DFT results

compound & space group & case & functional & remark & result \\
\hline
Ni3Si & Pm-3m & Au migration by the vacancy mechanism, on Ni's site, paired with a vacancy of Ni & r²SCAN & not checked against measurements & impurity–vacancy binding energy (positive if attractive) 0.41 eV \\
reaction ZrCl2* + H* → ZrCl* + HCl* on Al-terminated D023-ZrAl3(110) & - & - & harmonic transition-state theory on r2SCAN+rVV10//rev-vdW-DF2 & the same calculation in rev-vdW-DF2 missed its lab check on barriers & log10 of the site-normalized backward rate constant in s⁻¹ at unit coverages, 300 °C 12.0 \\
Ru substituting for Si at the coincidence interface of tetragonal WSi2(110) with Si-terminated 3C-SiC(111) & - & most stable site, one solute atom per 0.71 nm², matched at 4:9 surface cells, rotated by 0.2°, SiC strained by -1.7% and -2.5% & r²SCAN & an idealized interface, with no sites tried inside the SiC & shortest Ru–Si interatomic distance involving the solute 2.34 Å; shortest Ru–W interatomic distance involving the solute 2.47 Å; Bader partial charge of the Ru impurity atom -0.74 e; Hirshfeld-partitioned magnetic moment of solute Ru 0.00 Bohr magnetons; atomic volume of the Ru solute (Voronoi) 14.8 Å^3 \\
CH(ads) on Si-terminated t-WSi2(112) with preadsorbed Si (14.5 nm⁻²) & - & periodic surface cell of 1.24 square nanometres & rev-vdW-DF2 & the search may have missed a lower arrangement of the layer & minimum adsorbate–surface C–Si distance 1.89 Å; adsorbate C–H bond length 1.11 Å \\
AlP (F-43m) with a substitutional carbon concentration of 1.5×10²¹ cm⁻³ (6.25% of the phosphorus sublattice) & - & regularly spaced neutral dopants, constrained to the pristine r2SCAN cell, no SO coupling & r²SCAN & not checked against measurements & ΔE_V on doping (host-core aligned) 0.139 eV; VBM spectral weight 98 %; VBM weight on C 4.2 %; conduction-band shift ΔE_c relative to the undoped crystal, aligned at the host cores 0.114 eV; CBM spectral weight 98 %; fraction of the conduction band edge state on carbon 2.0 % \\
gas-phase dissociative ionization e⁻ + CrO2(OH)(OiPr) → CrO2(OiPr)⁺ (rearranged) + OH + 2 e⁻ & - & - & r2SCAN-D4//ωB97X-D3(BJ) & not checked against measurements & thermodynamic threshold (T = 0 K) 11.82 eV \\
antiferroelectric lead zirconate & - & molybdenum dopant on a zirconium site (Mo(Zr)) & r²SCAN & - & minimum Mo–O interatomic distance in charge state -1 2.10 Å; Mo off-site displacement, q = -1 0.05 Å \\
wurtzite GaN co-doped with Ca (8.33% of cation sites) and Si (8.33% of cation sites) & - & (0001) thin film, +2% epitaxial strain, one Ga40Ca4Si4N48 SQS supercell, lowest unconstrained path found for ferroelectric switching of 48 f.u. & r²SCAN & not checked against measurements & energy barrier for polarization reversal 84.2 meV per formula unit \\
fluorinated monoclinic ZrO2(001) with 7.5 bridging F per nm² & - & recoil ejection of ZrF from the surface, collective outward surface-normal recoil of 12.28 eV on ZrF with its co-shared ligands, 4 Zr-O, 1 Zr-F and 1 F-Zr substrate bonds, Zr 1.14 Å below the highest atom, 1.07 nm² cell, 0 K, one trajectory & r2SCAN molecular dynamics & may be off, as the trajectory didn't conserve energy well & outgoing polar angle θ_out of ZrF2O at the point of escape 25 °; E_trans,∥(ZrF2O) on clearing the surface 0.15 eV; KE_rot + KE_vib of ZrF2O as it clears the surface 0.94 eV; slab kinetic energy at the moment of ZrF2O escape 1.65 eV; displacement of the most displaced slab atom as the departing ZrF2O clears the surface 0.79 Å \\
SiO2 (amorphous, ordinary density, from bond switching) & - & reaction Si-O + H2 → Si-H + H-O of one molecule with one Si-O bond, attack on Si bonded to 4 O, cleaving one 1.64 Å bond to O that bridges 2 Si at 143°, site chosen for low product energy & PBE0-D3(BJ) on r2SCAN+rVV10 geometries & the glass is a bond-switching model & calculated E_g (Γ point, unreacted cell without the molecule) 8.31 eV; calculated Γ–Γ gap of the periodic cell at the reactant-complex geometry 8.36 eV; calculated band gap E_g at Γ for the transition structure 7.68 eV; calculated cell bandgap at the Γ point after the reaction 8.34 eV \\
Ga-Zn-O in the amorphous phase (Ga:Zn at. ratio 2:1) & - & Ga atom (with a share of the trapped electrons; neighbours O at 1.86, 1.86 and 1.97 Å; nearest metal Ga at 2.57 Å; 1.44 Å from the defect) at an O vacancy (charge 0; the missing O was bonded to 2 Ga and 1 Zn; nearest metals Ga at 1.4 Å, Zn at 1.7 Å, Ga at 1.8 Å, Zn at 3.3 Å and Ga at 3.5 Å) & r²SCAN & not checked against measurements; a learned potential made the glass; with the core hole its sign may differ & initial-state gallium 1s core-electron binding energy minus its mean value in the film without defects 0.17 eV; Ga 1s binding energy shift in the initial-state approximation, relative to the same atom without the defect 0.31 eV \\
the aqueous oxidation of the Ge-Ge bond of Ge(OGeH3)3-GeH3 (a cluster model of germanium under its native oxide) by peracetic acid & - & 3 further explicit waters, etchant at 1 mol/L, multistep oxidation & ωB97M-V/C-PCM//B3LYP-D4 & this method missed its lab check & ΔG of the reactant complex vs. separated reactants (25 °C) 41.4 kJ/mol; Gibbs free energy of the intermediate (adduct) relative to the separated reactants at 25 °C 40.5 kJ/mol; free energy of the second transition state (formation of the Ge-O bond, cleavage of the Ge-Ge and O-O bonds and 2 hydrogen transfers) with respect to the isolated reactants at 25 °C 119.4 kJ/mol; Gibbs free energy change from the separated reactants to the product complex at 25 °C -332.8 kJ/mol \\
[Ce(C4H4O6)(OH)(H2O)5] (solvent: water) & - & distorted pentagonal bipyramidal, doublet, ligand bound by 1 carboxyl O, protonated at alcohol O ×2; ligand, in any protonation state: L-tartrate & ωB97M-V/SMD//B3LYP-D4 with no outer waters & - & IAO net charge q(Ce) 1.41 e; IAO charge on the L-tartrate ligand -1.48 e; IAO partial charge of the OH ligand -0.47 e; average IAO charge per water ligand 0.11 e; charge of the most positive hydrogen atom in the intrinsic atomic orbital basis 0.427 e; spin density condensed to the cerium atom 1.01 \\
amorphous In-Ga oxide (In:Ga = 2:1) & - & In atom (bonded to 5 O; to 6 O without the defect; 2.87 Å from the defect) at interstitial H (charge -1; as a hydroxyl; nearest metals In at 2.6 Å, In at 2.6 Å, In at 2.6 Å, Ga at 2.8 Å and In at 2.9 Å) & LAK on r2SCAN geometries & such values missed their lab check, which had only other elements; a learned potential made the glass; it may ionize in a larger cell; metals trap two of the electrons, and in HSE06 such forms are almost never as stable as charge +1 & ¹¹⁵In NMR quadrupolar coupling parameter C_Q 240 MHz \\
an extra Ca atom in borosilicate glass with four B to 15 Si & - & charge +2, mean over cells & PBEsol on r2SCAN geometries & not checked against measurements; the glass is a bond-switching model & E_m for migration 10 Å away from the lowest-energy site 1.14 eV \\
amorphous LaAlO3 & - & reaction Al-O + HF → Al-F + H-O of one molecule with one Al-O bond, at one 1.76 Å bond picked for a low product, with the attacked Al bonded to 4 O, and the leaving O to 2 Al and 1 La at angles of 95° and 121° to the bond & PBE0-D3(BJ) on r2SCAN+rVV10 geometries & a learned potential made the glass & calculated E_g (Γ point, unreacted cell without the molecule) 6.00 eV \\
C_O with added H near the a-Al2O3/a-InGaZn4O7 interface & - & 0.3 Å into the a-Al2O3 from interface 1 & HSE06 & one site in one model; a metastable level; the passivant doesn't stay bonded at the defect; includes a wider rearrangement of the stack; an unsure charge correction; this method missed its lab check & (+6/+5) charge transition level above the VBM of amorphous InGaZn4O7 1.78 eV \\
Al2SiO5/GaN(0001) stack & - & N atom (bonded to 1 Si at 1.89 Å and 3 Ga at 1.95 to 1.98 Å; bonded to the added Si; 1.6 Å into the GaN from the interface at the Ga face (0001) of GaN) at a Ga dangling bond (backed by three N) with Si in place of the Ga (charge 0; 0.7 Å into the GaN from the interface at the Ga face (0001) of GaN) in a stack & HSE06 ΔSCF & atoms' shifts narrowly missed their lab check; one small model of the interface & change in the same atom's N 1s binding energy on introducing the defect 0.20 eV \\
single B atom on free-standing monolayer 1H-WS2 with two S vacancies, one per face, as close together as possible & - & - & RPBE-D3(0) on r2SCAN+rVV10 geometries & r2SCAN+rVV10 missed the one such barrier measured; bonds of the sheet break open; only between two bound sites, not for getting free; leaving the opening costs more; partly strain, at r2SCAN+rVV10's lattice constant & barrier height for translocation through the sheet starting from where it lands 0.82 eV \\
cubic indium oxide & - & silicon-oxygen pair (Si(In)–O(i)), charge +2, C1 symmetry, local vibrational mode: the 4th highest of 5, mostly of atoms other than the defect's O and Si & r²SCAN & may lie within the host's longitudinal optical band & mode kinetic energy fraction on O at 1.78 Å from the defect's Si 0.18; mode kinetic energy fraction on O at 1.77 Å from the defect's Si 0.17; fraction of the mode's kinetic energy localized on the defect's Si atom 0.08; normalized kinetic energy distribution (KED) weight of the O atom contributing most to the mode out of 3 nearby 0.07; squared amplitude of the normalised mass-weighted eigenvector on a nearby O atom (2nd largest value among 3 such atoms) 0.07; mode kinetic energy fraction on the 3rd-largest contributor of 3 nearby O atoms 0.07 \\
Cu & Fm-3m & free-standing 1.14 nm thick (110) film, 9 atomic layers, with 5.5 N atoms/nm² adsorbed in an ordered layer on the top face, 300 K, current along [001] & r²SCAN & not checked against measurements; the adsorbed layer is unstable against desorbing as molecules & width-normalized ballistic conductance 8.66 G₀/nm; ballistic conductance per unit cross-sectional area 0.590 ×10¹⁵ S/m²; ballistic conductance per unit area relative to bulk 0.533; σ/σ_bulk in the constant relaxation time approximation with τ = τ_bulk 0.313; ballistic conductance normalized to the clean-film value in the same crystallographic direction 0.612 \\
Si–N bond cleavage by aqueous H2PO4⁻ in the silicon nitride cluster model Si(NH2)2F-N(SiH3)2 & - & 3 added explicit waters, c(etchant) = 1 mol/L, along the associative path & LC-ωPBE-D3(BJ)/SMD//B3LYP-D4 & this method missed its lab check; probably overstates the barrier, as another protonated group would leave first; ωB97M-V's Si-N barriers are far below those from measured etch rates & maximum Gibbs energy rise from the reactants or any minimum to a later transition state at 25 °C 56.1 kJ/mol; decadic logarithm of the Eyring–Polanyi rate per bond in s⁻¹ at 25 °C with etchant at 1 mol dm⁻³ 3.0 \\
a shorted capacitor of polar (Pca21) HfO2 (001) between Mo(110) electrodes & - & 8 cation planes thick, bcc Mo strained to fit the film, abrupt single-domain model, polarization counted from cubic fluorite, with 1/2 O added and 1/2 H added for each outermost cation at its top interface, polarized away from the top interface, at the interface that the polarization points toward & r2SCAN+rVV10 & not checked against measurements & film–electrode spacing, measured from the outermost cations to the first electrode plane 2.58 Å; buckling of the interfacial electrode plane 0.38 Å; Bader charge summed over the near half of the electrode, per interface area -0.28 e/nm²; avg. Bader charge, outermost film O -1.26 e; maximum O–cation rumpling at the film's termination (positive for O outward) 0.85 Å \\
amorphous InGaZnO_x (In/Ga/Zn molar ratio 1/1/4) & - & O atom (neighbours Zn at 1.89 Å (which has 3 O), Zn at 1.99 Å (4 O), In at 2.22 Å (4 O), In at 2.35 Å (6 O); 2.11 Å from the defect) at an O vacancy with one H 3.6 Å away (charge 0; as H on metal; the missing O was bonded to 2 In and 2 Zn; the metals nearest to the vacant site are In at 1.9 Å, In at 2.2 Å, Zn at 2.3 Å, Zn at 2.5 Å and In at 3.5 Å) & r²SCAN & a learned potential made the glass; it may ionize in a larger cell; this form is never the stable one in HSE06 & s-projected atomic spin population (PAW sphere) 0.005 electrons; p spin population ρ_p inside the atom's PAW sphere 0.062 electrons \\
reaction Rh(Me-amd)(CO)2* → Rh(CO)2* + Me-amd* on Rh(111) precovered with 10.2 H per nm² & - & 1.57 nm² cell, Me-amd: N,N'-dimethylacetamidinate & rev-vdW-DF2 & the barrier may be far too high, as the path may not begin at the reactant's lowest pose; DFT didn't follow the whole path & TS Rh···N distance (bond cleavage) 2.07 Å; rigid-slab imaginary frequency at the first-order saddle point, given as a positive number 52 cm-1; q_ads(TS), net Bader charge -0.40 e; ZPE correction to the forward barrier -0.02 eV \\
individual Mo adatom on Ir(111) in the presence of 0.25 ML of coadsorbed C & - & - & transition-state theory on RPBE & not checked against measurements; the search for paths was incomplete; a lower route may have been missed; the added element's arrangement is assumed; the prefactor is assumed, and may be tenfold off & Γ_hop per path in the easiest direction at 25 °C 2.6e-17 s⁻¹; Γ_hop per path in the easiest direction at 100 °C 2.6e-11 s⁻¹; Γ_hop per path in the easiest direction at 250 °C 0.00020 s⁻¹; Γ_hop per path in the easiest direction at 400 °C 1.4 s⁻¹ \\
oxygen vacancy with an added sulfur atom near the interface of orthorhombic Hf0.5Zr0.5O2(100) deposited on amorphous SiO2 & - & offset 0.7 Å from interface no. 1 toward the interior of the orthorhombic Hf0.5Zr0.5O2 & r²SCAN & one site in one model; a lower state of another sort isn't counted; the defect moves or rebonds away from this site; includes a wider rearrangement of the stack; not checked against measurements & binding energy (positive if bound) relative to a free S atom (Fermi level at the VBM of orthorhombic Hf0.5Zr0.5O2) 5.72 eV \\
added chlorine atom in amorphous Mo2C & - & in one cell, at the highest saddle of the easiest endless path, with nearby atoms Mo 2.22, Mo 2.29, Mo 2.29, Mo 2.48, Mo 2.62 Å away, without zero-point energy & RPBE on rescaled r2SCAN geometries & not checked against measurements; an unconverged hop may be higher; for H in metallic glasses such barriers are mostly above the measured ones; a learned potential made the glass & activation energy for permeation per atom relative to Cl2 gas 5.10 eV \\
transition state of the gas-phase protolysis Rh(EtCp)(CO)2 + CH3OH → Rh(CH3O)(CO)2 + EtCpH & - & singlet path; EtCpH: 1-ethylcyclopentadiene & ωB97X-D3(BJ) & - & magnitude of the imaginary vibrational frequency 845 cm-1; Hirshfeld partial charge summed over the first reactant's atoms 0.12 e \\
germanium & - & substitutional palladium impurity (Pd(Ge)), μ_tot(q = +1) = 1 μB, μ_tot(q = 0) = 0 μB & HISS & the spin is unsure; such values missed their lab check & Franck–Condon relaxation energy in charge state +1 after a vertical transition from charge state 0 0.12 eV; Huang–Rhys factor for lattice relaxation after the charge-state change 0 → +1, evaluated in charge state +1 11; ħΩ (charge +1, +1/0 configuration coordinate) 11 meV; Franck–Condon relaxation energy in charge state 0 after a vertical transition from charge state +1 0.13 eV; Huang–Rhys factor for lattice relaxation after the charge-state change +1 → 0, evaluated in charge state 0 11; ħΩ (charge 0, +1/0 configuration coordinate) 12 meV \\
Sc in place of one Si atom 4.2 Å below the Si-terminated MnP-type RhSi(011) surface & - & axes b < a < c & BEEF-vdW on rescaled rev-vdW-DF2 geometries & the same calculation in rev-vdW-DF2 missed its lab check on pure metals & E_f(Sc_Si) with respect to solid Sc and Si 0.93 eV \\
Al(CH3)2Cl2* dissociating to Al(CH3)2Cl* + Cl* on Al/Cu-terminated η2-CuAl(001) (b < c < a) & - & - & harmonic transition-state theory on rev-vdW-DF2 & this method missed its lab check on barriers; no saddle, as the path falls straight to the products & 200 °C forward rate constant, log10(k/s⁻¹) 12.7; 300 °C forward rate constant, log10(k/s⁻¹) 12.6; 400 °C forward rate constant, log10(k/s⁻¹) 12.5; log10 of the site-normalized backward rate constant in s⁻¹ at unit coverages, 300 °C 11.3 \\